Simulation summary

Calculations on a Si dangling bond (backed by three Si, a model of the Pb1 centre) with added Cl near the interface of SiO2 on Si(001) (0.7 Å into the Si from interface 2) with HSE06 hybrid DFT (remark: one site in one model; shallow levels aren't counted; a lower structure may be missing) yield a stable charge state throughout the Si band gap of 0.00 e.

Calculations on the removal of one surface atom as PH3(g) on initially bare InP(110), after adsorbing 2.7 H per nm² (1.47 nm² cell) with r2SCAN+rVV10 (remark: not checked against measurements; an upper bound) yield a ΔE_removal at the most favorable site found, with any ligands drawn from the surface of 1.48 eV.